Calculated properties

When an In atom (neighbours O at 2.09, 2.17, 2.17, 2.23 and 2.53 Å; H at 1.86 Å; nearest metal Zn at 3.01 Å; 1.86 Å from the defect) at an O vacancy holding one H (charge +1; as H on metal; the missing O was bonded to 2 In and 1 Zn; nearest metals In at 2.1 Å, In at 2.1 Å, Zn at 2.3 Å, Ga at 2.9 Å and Zn at 3.1 Å) in InGaZnO4 (amorphous) is calculated with r2SCAN (remark: such values missed their lab check, which had only other elements; a learned potential made the glass; the structure isn't a minimum in HSE06), the ¹¹⁵In quadrupolar coupling constant C_Q is 202 MHz and the quadrupole asymmetry parameter η is 0.78.